{"formula": "fluorinated bixbyite In2O3(111), with 3.4 F per nm²", "case": "top In atom (originally bonded to 3 O and 3 F) carrying 1 NH3, 1.78 nm² cell", "xc": "r2SCAN+rVV10", "remark": "a state may be metastable", "Bader charge q of the indium atom [e]": 1.96, "combined Bader charge of the ligands [e]": 0.18, "outward relaxation of the In atom [Å]": 0.20, "shortest bond distance from the In atom to the surface [Å]": 2.11, "CN of In to the surface (remaining bonds, excluding ligands)": 6}